DFT results

We ran HSE06 ΔSCF on r²SCAN+rVV10 geometries on a surface Al atom (bonded to 5 O; 2.4 Å below the adsorbate-free surface's top heavy atom) beside reacted acetylacetone (enol) (split into C5H7O2 (on Al) and H (on O)) on bare amorphous Al2O3 (coverage 0.90 per nm²) (remark: one small patch, and a learned potential made the glass; other products may be lower) and found that its Al 2p3/2 binding energy shift relative to the substrate peak is 0.03 eV.